r²SCAN+rVV10//rev-vdW-DF2 gives flake-C10 adsorbed on Mo(110) (flake-C10: two fused rings of six bare carbon atoms) (remark: the same calculation in rev-vdW-DF2 missed its lab check) a reaction energy of formation from gaseous CH₄ and gaseous H₂ of 14.13 eV.
rev-vdW-DF2 predicts that CHCHCH(ads) on PtSi(011) (b < a < c setting) with outermost Si layer (remark: this method missed its lab check) has a reaction energy of formation from gaseous CH₄ and gaseous H₂ of 2.91 eV.
optB88-vdW//rev-vdW-DF2 gives W((CH3)3CN)(N(CH3)2)2 adsorbed on Si-terminated tetragonal WSi2(112) (remark: the same calculation in rev-vdW-DF2 missed its lab check) an E_f (vs. W(s), CH₄(g), NH₃(g), H₂(g)) of 3.76 eV.
r²SCAN+rVV10//rev-vdW-DF2 predicts that hfac adsorbed on Al-terminated θ-CuAl2(001) (hfac: hexafluoroacetylacetonate) (remark: the same calculation in rev-vdW-DF2 missed its lab check; the surface itself rearranges) has an energy of formation from H₂O(g), CH₄(g), HF(g) and H₂(g) of 6.94 eV.
optB88-vdW//rev-vdW-DF2 gives adsorbed CH₂NH₂ on W(110) (remark: the same calculation in rev-vdW-DF2 missed its lab check) a reaction energy to form it from the gases CH₄, NH₃ and H₂ of -0.17 eV.
HSE06 (relaxed in HSE06) gives interstitial O in amorphous InGaZnO4 (cooled at 270 K/ps) (at a site where it rests at charge 0 as a peroxide ion, with O bonded to Ga at 1.84 Å, Zn at 2.01 Å, and O bonded to In at 2.13 Å, Fermi level at the conduction band minimum, against ½O2) (remark: a learned potential made the glass; not checked against measurements, and a related check on crystals missed; one site in one model; a lower form of another sort isn't counted) an energy required to form the defect in charge state -1 of 0.32 eV.
optB88-vdW//rev-vdW-DF2 predicts that BH₂ adsorbed on Ir(111) already carrying 7.8 F adatoms per square nanometre (in-plane cell area 1.03 nm²) (remark: the same calculation in rev-vdW-DF2 missed its lab check on clean surfaces) has a reaction energy of formation from gaseous BH₃ and gaseous H₂ of -2.05 eV and a ΔE_ads relative to the clean surface (positive = weaker adsorption) of -0.02 eV.
rev-vdW-DF2 predicts that SiH3 adsorbed on Si-terminated C54-TiSi2(111) precovered with 17.6 Ti per nm² (1.36 nm² cell) (remark: this method missed its lab check on clean surfaces; the program warned about an electronic state; an adsorbed state may be short-lived) has a reaction energy of formation from gaseous SiH₄ and gaseous H₂ of -2.10 eV and a ΔE_ads relative to the clean surface (positive = weaker adsorption) of -1.69 eV.
rev-vdW-DF2 gives Co(CH₃CH(CH₃)NCHCNCH(CH₃)CH₃)(ads) on CoSi₂(111) with outermost Si layer (remark: this method missed its lab check) an E_f (vs. Co(s), CH₄(g), NH₃(g), H₂(g)) of 5.49 eV.
DD-PBE0 gives oxygen interstitial defect in a-In-Ga-O, In/Ga = 2/1 (mean across sites, EF at CBM, reservoir ½O₂) (remark: a learned potential made the glass; not checked against measurements, and a related check on crystals missed) an energy required to form the defect in charge state 0 of 0.99 eV and an energy required to form the defect in charge state -2 of -1.23 eV.
RPBE//rev-vdW-DF2 predicts that SiH₃ adsorbed on the Mo-precovered (19.4 nm⁻²), Si-terminated (112) surface of tetragonal MoSi₂ (in-plane cell area 1.24 nm²) (remark: the same calculation in rev-vdW-DF2 missed its lab check on clean surfaces; the surface itself rearranges; an adsorbed state may be short-lived) has a reaction energy of formation from gaseous SiH₄ and gaseous H₂ of -1.92 eV and a ΔE_ads relative to the clean surface (positive = weaker adsorption) of -1.41 eV.
DFT-HSE06 gives O interstitial in amorphous In-Ga-Zn-O (In:Ga:Zn = 1:3:6) (site relaxing to a peroxide at q = 0, d(O–Zn) = 1.96, 1.98 Å on the first O and 2.01, 2.07 Å on the second, EF = E_CBM, μ_O = ½E(O₂)) (remark: a learned potential made the glass; not checked against measurements, and a related check on crystals missed; a single hole may be bound too weakly; one site in one model) an energy required to form the defect in charge state -1 of 0.01 eV.
PBEsol on r²SCAN geometries predicts that amorphous Cu₅₀Zr₅₀ with an Zr vacancy (site-averaged) (remark: not checked against measurements; a learned potential made the glass; only 1 site gave a value; sites were chosen for an easy hop of the host's atom) has an E_f (vs. bulk Zr) of 2.31 eV.
DD-PBE0 predicts that oxygen interstitial defect in a-In-Zn-O, In/Zn = 2/1 (site where it relaxes to a peroxide ion in the 0 charge state, one O coordinated to In at 2.11 and 2.23 Å, the other to Zn at 1.97 Å and In at 2.20 Å, Fermi level at the CBM, relative to ½O₂) (remark: a learned potential made the glass; not checked against measurements, and a related check on crystals missed; one site in one model) has an energy required to form the defect in charge state 0 of 0.70 eV and an energy required to form the defect in charge state -2 of -0.59 eV.
r²SCAN+rVV10//rev-vdW-DF2 gives adsorbed ScCl₂ on Al/Sc-terminated Al₃Sc(111) (remark: the same calculation in rev-vdW-DF2 missed its lab check) a reaction energy of formation from solid scandium, gaseous HCl and gaseous H₂ of -5.19 eV.
rev-vdW-DF2 predicts that Ta((CH3)3CN)(N(CH3)2) adsorbed on Al-terminated Al3Ta(110) (remark: this method missed its lab check) has an E_f (vs. Ta(s), CH₄(g), NH₃(g), H₂(g)) of 2.96 eV.
rev-vdW-DF2 predicts that adsorbed CCHCHCHCC on Ru(0001) (remark: this method missed its lab check) has a reaction energy of formation from gaseous CH₄ and gaseous H₂ of 5.61 eV.
optB88-vdW//rev-vdW-DF2 gives SiH₂ adsorbed on Ni-terminated δ-Ni₂Si(100) (axes b < a < c) (remark: the same calculation in rev-vdW-DF2 missed its lab check) a reaction energy of formation from gaseous SiH₄ and gaseous H₂ of -1.03 eV.
r²SCAN+rVV10//rev-vdW-DF2 predicts that CH2OH adsorbed on Si-terminated MnP-type RhSi(011) (axes b < a < c) (remark: the same calculation in rev-vdW-DF2 missed its lab check) has a reaction energy to form it from the gases CH₄, H₂O and H₂ of 0.91 eV.
DFT-HSE06 gives an O vacancy holding two H in amorphous In-Ga oxide (In:Ga = 1:2) (mean over sites, Fermi level at the conduction band minimum, against ½O2 and ½H2) (remark: a learned potential made the glass; not checked against measurements) an energy required to form the defect in charge state +2 of 3.11 eV and an energy required to form the defect in charge state 0 of 3.89 eV.
HISS gives one added water molecule (whole or as two hydroxyls) in amorphous In2O3 (at a site beside a void where it rests at charge 0 as two hydroxyls, with O bonded to In at 2.19 Å, In at 2.20 Å, In at 2.62 Å, and O bonded to In at 2.21 Å, In at 2.23 Å, Fermi level at the conduction band minimum, against water vapour) (remark: a learned potential made the glass; not checked against measurements, and a related check on crystals missed; without dispersion; one site in one model) an energy required to form the defect in charge state 0 of -0.95 eV.
DFT-r2SCAN gives fluorine interstitial defect in a-In-Ga-O, In/Ga = 1/5 (site of a twofold-coordinated fluoride anion at charge -1, F–Ga distances of 1.86 and 2.16 Å, Fermi energy at the conduction band edge, with respect to ½F₂) (remark: a learned potential made the glass; not checked against measurements; one site in one model) an energy required to form the defect in charge state -1 of -3.17 eV.
HSE06 (relaxed in HSE06) predicts that the F_O defect in a-In-Ga-Zn-O with a cation ratio of In:Ga:Zn = 2:1:3 (on O site, pre-defect bond distances to Zn/In/In = 1.89/2.05/2.12 Å, EC − EF = 0, w.r.t. ½F₂ and ½O₂) (remark: a learned potential made the glass; not checked against measurements; one site in one model) has an energy required to form the defect in charge state +1 of -1.65 eV.
optB88-vdW//rev-vdW-DF2 predicts that atomic O adsorbed on Ni/Si-terminated NiSi(111) precovered with 10.4 O per nm² (in-plane cell area 1.16 nm²) (remark: the same calculation in rev-vdW-DF2 missed its lab check on clean surfaces; the surface itself rearranges; the layer rearranges into a lower form than its reference; the layer has a lower arrangement that the search missed; the search may have missed a lower arrangement of the layer; may include a further rebuilding of the surface) has a reaction energy of formation from gaseous H₂O and gaseous H₂ of -1.70 eV and a ΔE_ads relative to the clean surface (positive = weaker adsorption) of -0.31 eV.
rev-vdW-DF2 gives SiI₂N(CH₃)₂ adsorbate on TaSi₂(10-12), Si-terminated (remark: this method missed its lab check) a formation energy with respect to gaseous CH₄, NH₃, SiH₄, HI and H₂ of -1.77 eV.
DFT-r2SCAN gives oxygen interstitial defect in a-Ga-Zn-O, Ga/Zn = 5/1 (at a site where it rests at charge 0 as a peroxide ion, with O bonded to Ga at 2.00 Å, Zn at 2.32 Å, and O bonded to Ga at 1.89 Å, Ga at 1.93 Å, Fermi level at the conduction band minimum, against ½O2) (remark: a learned potential made the glass; not checked against measurements, and a related check on crystals missed; a single hole may be bound too weakly; one site in one model) an energy required to form the defect in charge state -1 of -0.24 eV.
optB88-vdW//rev-vdW-DF2 gives CH2C(O)O adsorbed on Rh(211) (remark: the same calculation in rev-vdW-DF2 missed its lab check) a reaction energy to form it from the gases CH₄, H₂O and H₂ of 1.73 eV.
DFT-r2SCAN predicts that substitutional Cl at the O site in amorphous Ga₂O₃ (O site, pre-defect bonds to Ga of 1.81/1.89/1.90 Å, EF = EC, vs. ½Cl₂ and ½O₂) (remark: a learned potential made the glass; not checked against measurements; one site in one model) has an energy required to form the defect in charge state +1 of 3.10 eV.
DFT-HSE06 predicts that an O vacancy near the interface of monoclinic HfO₂(001) on amorphous SiO₂ (3.5 Å into the amorphous SiO2 from interface 2, at a site bonded to 2 Si, Fermi level at the VBM of monoclinic HfO2, against O2 molecules) (remark: one site in one model; includes a wider rearrangement of the stack; not checked against measurements) has a formation energy of the +2 charge state of 0.95 eV.
rev-vdW-DF2 gives atomic nitrogen on the aluminum/nickel-terminated NiAl(110) surface precovered with oxygen at 10.7 atoms/nm² (in-plane cell area 0.94 nm²) (remark: this method missed its lab check on clean surfaces; the surface itself rearranges) a reaction energy of formation from gaseous NH₃ and gaseous H₂ of 0.30 eV and a ΔE_ads relative to the clean surface (positive = weaker adsorption) of -0.13 eV.
DD-PBE0 predicts that the Cl_O defect in a-In-Ga-Zn-O with a cation ratio of In:Ga:Zn = 4:2:3 (O site, pre-defect bonds to In of 2.07/2.10/2.17 Å, EF = EC, vs. ½Cl₂ and ½O₂) (remark: a learned potential made the glass; not checked against measurements; one site in one model) has an energy required to form the defect in charge state +1 of 1.46 eV.
RPBE//rev-vdW-DF2 gives SiCl adsorbate on Mo₃Si(110), Si-terminated (remark: the same calculation in rev-vdW-DF2 missed its lab check) a reaction energy to form it from the gases SiH₄, HCl and H₂ of -1.09 eV.